a-Ga-Zn-O (cation ratio Ga:Zn = 1:5), Zn atom (with a share of the trapped electrons; neighbours O at 1.89, 1.97 and 2.18 Å; nearest metal Zn at 2.40 Å; 2.2 Å from the defect) at an O vacancy holding one H (charge -1; as H on metal; the missing O was bonded to 1 Ga and 3 Zn; nearest metals Zn at 1.6 Å, Zn at 2.2 Å, Zn at 2.2 Å, Ga at 2.3 Å and Zn at 3.3 Å)
functional: LAK ΔSCF on r2SCAN geometries
remark: not checked against measurements; a learned potential made the glass; it may ionize in a larger cell; metals trap two of the electrons, and in HSE06 such forms are almost never as stable as charge +1; without the cell's charged background, about 0.2 eV higher per unit of positive charge
Zn 2p core-level shift (CLS) from the mean Zn binding energy in the pristine film: -0.33 eV

tin dioxide (P4<sub>2</sub>/mnm), rutile structure, uniaxial tensile stress along [110]
functional: DFT-PBEsol
remark: past the first instability in r2SCAN
true stress σ at a tensile strain of 10%: 21.8 GPa
true stress σ at a tensile strain of 12.5%: 23.6 GPa
true stress σ at a tensile strain of 15%: 24.2 GPa
true stress σ at a tensile strain of 17.5%: 23.6 GPa
true stress σ at a tensile strain of 20%: 22.5 GPa